At the r²SCAN level, Al,Nb:HfO<sub>2</sub>, orthorhombic Pbcn, 6.25% Al + 6.25% Nb on cation sites (on a (001) polar-phase template at 0% epitaxial strain, in its own energetically favored orientation, one Hf<sub>28</sub>Al<sub>2</sub>Nb<sub>2</sub>O<sub>64</sub> quasirandom configuration) (remark: not checked against measurements) shows a pseudocubic short-axis length of 4.991 Å, an intermediate pseudo-cubic cell parameter of 5.257 Å and a longest pseudocubic axis of 5.590 Å.
According to r²SCAN, non-polar orthorhombic (Pbcn) Hf0.75Zr0.25O2 with Sc on 12.5% of the cation sites and compensating vacancies on 3.12% of the O sites (stress-free, one quasi-random Hf21Zr7Sc4O62 cell) (remark: not checked against measurements) has a pseudocubic short-axis length of 4.946 Å, an intermediate pseudo-cubic cell parameter of 5.229 Å and a longest pseudocubic axis of 5.686 Å.
According to r²SCAN, Ba,Ta:Hf<sub>0.5</sub>Zr<sub>0.5</sub>O<sub>2</sub>, orthorhombic Pbcn, 6.25% Ba + 12.5% Ta on cation sites (0 GPa, Hf<sub>13</sub>Zr<sub>13</sub>Ta<sub>4</sub>Ba<sub>2</sub>O<sub>64</sub> quasirandom supercell, single configuration) (remark: not checked against measurements) has a pseudocubic short-axis length of 4.962 Å, an intermediate pseudo-cubic cell parameter of 5.258 Å and a longest pseudocubic axis of 5.708 Å.
According to LDA, polar orthorhombic (Pca21) ZrO<sub>2</sub> with La on 12.5% of the cation sites and compensating vacancies on 3.12% of the O sites (on a (001) polar-phase template at +2% epitaxial strain, in its own energetically favored orientation, one Zr<sub>28</sub>La<sub>4</sub>O<sub>62</sub> quasirandom configuration) (remark: not checked against measurements; the best-oriented polar phase is strongly distorted) has a pseudocubic short-axis length of 5.039 Å, an intermediate pseudo-cubic cell parameter of 5.195 Å and a longest pseudocubic axis of 5.308 Å.